Within r2SCAN+rVV10, wurtzite Ga0.75Sc0.25N with Lu on 2.08% of the cation sites (stress-free, one quasi-random Ga35Sc12LuN48 cell) is found to have a mean Born effective charge of Ga (perpendicular to c) of 2.70 e, a mean Born effective charge of Ga (along c) of 2.79 e, a mean Born effective charge of Sc (perpendicular to c) of 3.02 e, a mean Born effective charge of Sc (along c) of 3.31 e, a mean Born effective charge of Lu (perpendicular to c) of 2.84 e and a mean Born effective charge of Lu (along c) of 3.10 e.
An As substitutional on N in AlN (aluminum nitride) (q = +2, S = 2/2, n$_{def}$ = 1×10²⁰ cm⁻³, without phonon–carrier scattering, orientational average) was studied in HSE06 (partly with r2SCAN force constants) + T-matrix and Boltzmann transport (remark: the same calculation in r2SCAN missed its lab check on dopants that give free carriers; the defect's scattering is probably a little low; leaves out scattering by the defect's spin or reorientation; rough, as its electronic state depends on the k-points), where its reduction of the lattice thermal conductivity at 300 K equals 76 % and its added thermal resistivity at 300 K equals 9.4 m K/kW.